First-principles data

amorphous-phase SiO2, one Ar atom by PBE0-D3(BJ) on r2SCAN+rVV10 geometries (remark: not checked against measurements; a learned potential made the glass) → energy barrier for permeation from the gas phase to the highest saddle point on the most favourable path through the glass, median across 5 simulation cells 1.20 eV, migration barrier from the lowest-energy site to the highest saddle point on the most favorable path through the glass, median across 5 simulation cells 1.39 eV